Computed values

According to ωB97M-V//ωB97X-D3(BJ), the gas-phase dissociation AsEt⁺ → As⁺ + C2H5 (remark: not checked against measurements; an atom's spin-orbit lowering may be too small) has an energy of dissociation at 0 K of 3.54 eV.
According to ωB97M-V//ωB97X-D3(BJ), the dissociation of BHCl⁻ into BCl⁻ and H in the gas phase (remark: not checked against measurements) has an energy of dissociation at 0 K of 3.46 eV.
According to ωB97M-V//ωB97X-D3(BJ), the gas-phase dissociation SiH3(NMe2)⁺ → SiH2(NMe2) + H⁺ (remark: not checked against measurements) has an energy of dissociation at 0 K of 9.17 eV.
At the ωB97M-V//ωB97X-D3(BJ) level, the gas-phase dissociation AlMe2(CH2SiMe3)⁺ → AlMe(CH2SiMe3) + CH3⁺ (remark: not checked against measurements) shows an energy of dissociation at 0 K of 5.18 eV.
At the ωB97M-V//ωB97X-D3(BJ) level, the gas-phase dissociation MoO2I⁺ → MoO2⁺ + I (remark: not checked against measurements) shows an energy of dissociation at 0 K of 2.57 eV.
At the ωB97M-V//ωB97X-D3(BJ) level, S⁻ formation from gas-phase GeS$_{2}$⁻ by neutral loss of GeS (remark: not checked against measurements) shows an energy of dissociation at 0 K of 2.49 eV.
At the ωB97M-V//ωB97X-D3(BJ) level, the gas-phase dissociation RuF4⁺ → RuF3 + F⁺ (remark: not checked against measurements; a ground state's spin is unsure) shows an energy of dissociation at 0 K of 9.13 eV.
According to ωB97M-V//ωB97X-D3(BJ), the gas-phase dissociation SiH3F⁺ (in loosely held pieces) → SiH3⁺ + F (remark: not checked against measurements) has an energy of dissociation at 0 K of 3.34 eV.
According to ωB97M-V//ωB97X-D3(BJ), the gas-phase dissociation AlMe(SH)⁺ → AlMe⁺ + SH (remark: not checked against measurements) has an energy of dissociation at 0 K of 3.62 eV.
According to ωB97M-V//ωB97X-D3(BJ), the gas-phase dissociation Si(NMe2)4⁺ → Si(NMe2)3⁺ + NMe2 (remark: not checked against measurements) has an energy of dissociation at 0 K of 1.81 eV.
According to ωB97M-V//ωB97X-D3(BJ), the gas-phase dissociation TaOBr⁺ → TaBr + O⁺ (remark: not checked against measurements; a ground state's spin is unsure) has an energy of dissociation at 0 K of 13.65 eV.
According to ωB97M-V//ωB97X-D3(BJ), the gas-phase dissociation CHF2CF2CH2F⁻ (in loosely held pieces) → CHF2CF2CH2⁻ (as loosely held pieces) + F (parent molecule: 1,1,2,2,3-pentafluoropropane) (remark: not checked against measurements; the ion is at best metastable) has an energy of dissociation at 0 K of 2.59 eV.
According to ωB97M-V//ωB97X-D3(BJ), ZnCl(OAc)⁺(g) dissociating from its rearranged geometry to Zn(OAc)(g) and Cl⁺(g) (remark: not checked against measurements) has an energy of dissociation at 0 K of 7.15 eV.
According to ωB97M-V//ωB97X-D3(BJ), the gas-phase dissociation ScBr2(NH2)⁺ → ScBr(NH2)⁺ + Br (remark: not checked against measurements) has an energy of dissociation at 0 K of 1.54 eV.
According to ωB97M-V//ωB97X-D3(BJ), the gas-phase dissociation InCp⁻ (rearranged) → In + Cp⁻ (remark: not checked against measurements; more diffuse functions might bind the anion more; the ion is at best metastable) has an energy of dissociation at 0 K of 1.13 eV.
According to ωB97M-V//ωB97X-D3(BJ), the gas-phase dissociation W(OH)4⁺ → W(OH)3⁺ + OH (remark: not checked against measurements) has an energy of dissociation at 0 K of 4.00 eV.